Calculated properties

At the r2SCAN+U level, tetragonal LiV2O2F2 [I41md, #109] shows a largest altermagnetic splitting of 0.15 eV, a mean altermagnetic splitting of 0.024 eV and a lead of the best altermagnetic order over the best other of 1.4 meV per magnetic atom.
According to the learned potential PET-MAD, at its own relaxed structure and not DFT's, orthorhombic La7B [Amm2, #38] has a volume in a learned potential, at its own relaxed structure of 32.66 Å³ per atom, a formation energy in a learned potential, at its own relaxed structures of -0.085 eV per atom and an energy above rivals in a learned potential, at its own relaxed structures of 14 meV per atom.
According to r2SCAN+U, Zn2CrO4 [Fd-3m] has a bulk modulus of 191 GPa.
According to r²SCAN, tetragonal Hf2TaC [P4/nmm, #129] has a net magnetic moment of 0.00 μB/atom.
At the r²SCAN level, tetragonal CaMo [P4/nmm, #129] shows a density of 3.91 g/cm³, an energy above competing phases of 331 meV/atom, a cohesive energy of 3.53 eV/atom and a states at Fermi level of 0.65 per eV per atom.
According to r2SCAN+U, rhombohedral Ni3InIO8 [R-3m, #166] has a largest atomic moment of 1.68 μB, a magnetisation of 0.00 T and a lead of parallel spins over the best other order of -4.4 meV per magnetic atom.
At the r²SCAN level, monoclinic SrV2O4Se2 [P21, #4] shows a volume of 16.7 Å³/atom.
According to r²SCAN, monoclinic Ga2B3 [C2/m, #12] has a formation energy of 0.12 eV/atom.
According to r²SCAN, hexagonal Ga2HfO5 [P63/mmc, #194] has a density of 7.08 g/cm³, an energy above competing phases of 287 meV/atom and a cohesive energy of 5.72 eV/atom.
According to r²SCAN, zeta-phase Ta4C3 has a volume of 12.3 Å³/atom.
At the r2SCAN+DMFT at 600 K, paramagnetic level, tetragonal CuAl2O4 [I-42d, #122] (double counting: following, bands: r2scan, kelvin: 600) shows a gap of the paramagnet by DMFT of 4.4 eV, a paramagnet's largest lasting local moment along one axis by DMFT of 0.90 μB and a largest instantaneous local moment along one axis by DMFT of 0.97 μB.
According to r²SCAN, the (01-11) face of trigonal NaNiO2 [P3121, #152] has a surface energy of 0.89 J/m2.
According to PBEsol+DMFT at 600 K with a fixed double counting, paramagnetic, cubic Cr3As7 [Im-3m, #229] (double counting: fixed, bands: pbesol, kelvin: 600) has a paramagnet's gap by DMFT of 0.0 eV, a mass enhancement by DMFT of 1.37, an electronic heat capacity coefficient γ by DMFT, per formula unit of 47.1 mJ/(mol K²), a paramagnet's largest lasting local moment along one axis by DMFT of 0.55 μB and a largest instantaneous local moment along one axis by DMFT of 2.00 μB.
According to r²SCAN, tetragonal LaFe5P3 [P4mm, #99] has a formation energy of -0.51 eV/atom.
According to HSE06, rhombohedral NaAl(CO3)2 [R-3, #148] has a formation energy of -2.00 eV/atom.
According to r²SCAN, orthorhombic MnCo2B4 [Immm, #71] has a formation energy of -0.28 eV/atom.
According to r2SCAN+rVV10, tetragonal ScIn3S6 [I-4m2, #119] has a formation energy of -1.12 eV/atom.
At the PBEsol+DMFT at 600 K with a fixed double counting, paramagnetic level, cubic Co3In7 [Im-3m, #229] (double counting: fixed, bands: pbesol, kelvin: 600) shows a paramagnet's gap by DMFT of 0.0 eV, a mass enhancement by DMFT of 1.73, an electronic heat capacity coefficient γ by DMFT, per formula unit of 37.1 mJ/(mol K²), a paramagnet's largest lasting local moment along one axis by DMFT of 0.53 μB and a largest instantaneous local moment along one axis by DMFT of 1.46 μB.
At the r²SCAN level, tetragonal Mn5FeIr2 [P4/mmm, #123] shows a largest atomic moment of 3.70 μB, a magnetisation of 0.67 T, a size of the spin polarisation at Fermi level of 35 % and a lead of parallel spins over the best other order of -348 meV per magnetic atom.
According to r2SCAN+U, monoclinic Fe2TcO5 [C2/c, #15] has a volume of 10.4 Å³/atom.
According to r2SCAN+U, Ni2Ga2O5 [I212121] (remark: the magnetic order is undecided) has a net magnetic moment of 0.00 μB/atom.
At the r²SCAN level, tetragonal YHfGe2N5 [P-42m, #111] shows a density of 7.04 g/cm³, an energy above competing phases of 194 meV/atom, a cohesive energy of 5.51 eV/atom and a states at Fermi level of 0.08 per eV per atom.
At the r²SCAN level, CuNiF7 [P-1] shows a formation energy of -1.56 eV/atom.
At the r²SCAN level, orthorhombic Ba2NbAs3 [Pnma, #62] (spin polarisation off) shows a density of 5.11 g/cm³ and a cohesive energy of 4.31 eV/atom.
According to r²SCAN, trigonal ZrSi2N4 [P-3m1, #164] has a shear modulus of 82 GPa and a Young's modulus of 193 GPa.
According to RPBE, cubic Sc6Co8Ir8Si7 [Fm-3m, #225] (compare: mixture) has a volume in RPBE of 14.33 Å³ per atom, a formation energy in RPBE of -0.717 eV per atom and a largest moment on an atom in RPBE of 0.72 μB.
According to r2SCAN+rVV10, hexagonal Lu2MnO3(CN2) [P-6m2, #187] has a volume of 13.0 Å³/atom.
According to r2SCAN+U, orthorhombic La3TiO6 [Cmc21, #36] has a density of 5.76 g/cm³ and an energy above competing phases of 75 meV/atom.
According to r²SCAN, monoclinic ScSe2 [C2/m, #12] has a bulk modulus of 44 GPa.
At the r²SCAN level, the (14-50) face of rhombohedral Fe7CoRh6 [R-3, #148] shows a work function of 4.80 eV.
According to r2SCAN+U, triclinic La4MgTi3O12 [P-1, #2] has a formation energy of -3.59 eV/atom.
At the r2SCAN+rVV10 level, tetragonal NiScSe [I4/mmm, #139] shows a formation energy of -1.03 eV/atom.